DFT results

According to ωB97M-V//r²SCAN+rVV10, Hf(OEt)4 adsorbed on α-cristobalite SiO2(101) with 2.4 OSiMe3 and 2.4 OH per nm² (coverage 0.61 per nm², intact) (remark: not checked against measurements; one of several forms of this termination; counts from the monomer, though the vapour can be largely dimers) has an adsorption energy, negative when adsorption is favourable of -1.18 eV.